DFT results

Boltzmann equation in r²SCAN run on La4AgTe3 in P2/c finished: average frequency-normalised phonon broadening at 300 K at the r2SCAN level = 0.8 %
r²SCAN run on YCu3Ru4O12 in Im-3, cubic finished: heat of formation = -1.35 eV per atom
Meep, on r²SCAN+rVV10 run on Ti5NbC3 in C2/m, monoclinic, gap: HSE06, wavelength: 365, period: 100, width: 30, height: 150 finished: WGP extinction ratio at 365 nm = 26.4 dB, optical transmission through the wire-grid polarizer (WGP) at 365 nm = 66 %
r²SCAN run on Ga3BN4 in Pmn21, orthorhombic finished: ρ = 5.88 g/cm3, decomposition energy (negative if stable) = 140 meV per atom, cohesive energy per atom = 4.93 eV per atom